DFT results

Gd4CuHf2O12 in P-1 was studied in DFT-r2SCAN, where its E_form equals -3.2 eV per atom.
RhGaTe3 in R3m, #160 was studied in r2SCAN+rVV10, where its E_form equals -0.4 eV per atom.
Within DFT-r2SCAN, Hg4Zr4C3 in P-3m1, #164 is found to have an E_form of -0.6 eV per atom.
Within DFT-r2SCAN, Zr4CuP5 in P2/m is found to have an E_form of -1.2 eV per atom.
Within DFT-r2SCAN, ZrAuCd in Pnma is found to have an E_form of -0.3 eV per atom.
Within DFT-r2SCAN, AcN2 in P3_121, #152 (no spin) is found to have an E_form of -0.9 eV per atom.
BiAl8Zn8As7S8 in Cm, #8 was studied in r2SCANh, where its E_form equals -0.8 eV per atom.
BiPb2NaSe2S2 in R-3m, #166 was studied in r2SCAN+rVV10, where its E_form equals -0.8 eV per atom.
Ga3Pt2 in P-3m1, #164 was studied in r2SCAN+rVV10, where its E_form equals -0.6 eV per atom.
Pb6Hf15C10 in C2/m, #12 was studied in DFT-r2SCAN, where its E_form equals -0.8 eV per atom.
Sr2La4Al6O18 in Pm, #6 was studied in DFT-r2SCAN, where its E_form equals -3.3 eV per atom.
Within r2SCANh, Al2AuPtPdHf3Sb in P3m1, #156 is found to have an E_form of -0.9 eV per atom.
TiHf2O6 in P2_1/c, #14 was studied in DFT-r2SCAN, where its E_form equals -3.6 eV per atom.
Within DFT-r2SCAN, ZnPt2Hf in Fm-3m, #225 is found to have an E_form of -0.9 eV per atom.
Within DFT-r2SCAN, Sc3Sb3N2 in P-3m1, #164 is found to have an E_form of -1.2 eV per atom.
Within r2SCAN+rVV10, ScRbTeSe in R3m, #160 is found to have an E_form of -1.7 eV per atom.